First-principles data

formula, space group, method, remark, result
KTl2Cl3, "Immm, no. 71", HSE, -, calculated Eg (direct) 3.93 eV; bandgap calculated with spin–orbit coupling (SOC) 3.60 eV; calculated SOC-corrected minimum direct gap 3.67 eV
GaIrSe3, "Pnma, no. 62", r²SCAN, -, calculated Eg (direct) 1.63 eV; bandgap calculated with spin–orbit coupling (SOC) 1.52 eV
Na3CeHo2S6, C2/m, HSE, 4f levels left out, calculated Eg (direct) 2.94 eV
Cd2(C4O4)(OH)2, "Pbca, no. 61", HSE, -, calculated Eg (direct) 3.70 eV; bandgap calculated with spin–orbit coupling (SOC) 3.54 eV
C22H13ClN2, "P-1, no. 2", r2SCAN+rVV10, -, calculated Eg (direct) 2.19 eV
HfTeO5, C2/c, HSE, -, calculated Eg (direct) 4.07 eV; bandgap calculated with spin–orbit coupling (SOC) 3.90 eV; calculated SOC-corrected minimum direct gap 4.08 eV
Cs2BrClF8, "Immm, no. 71", HSE, -, calculated Eg (direct) 5.21 eV; bandgap calculated with spin–orbit coupling (SOC) 5.21 eV
Zn2Ge3O8, C2/m, HSE, -, calculated Eg (direct) 4.25 eV; bandgap calculated with spin–orbit coupling (SOC) 4.19 eV
Tl2HfI2Br4, "C2/m, no. 12", HSE, -, calculated Eg (direct) 3.58 eV; bandgap calculated with spin–orbit coupling (SOC) 3.34 eV; calculated SOC-corrected minimum direct gap 3.43 eV
RaMgS2, Pmmn, HSE, -, calculated Eg (direct) 3.42 eV; bandgap calculated with spin–orbit coupling (SOC) 3.40 eV; calculated SOC-corrected minimum direct gap 3.40 eV
lanthanum tantalate (LaTaO4), "P21/c, no. 14", r²SCAN, -, calculated Eg (direct) 3.30 eV; bandgap calculated with spin–orbit coupling (SOC) 3.26 eV
AuRhBr4, "C2/c, no. 15", r2SCAN+rVV10, -, calculated Eg (direct) 1.82 eV; bandgap calculated with spin–orbit coupling (SOC) 1.67 eV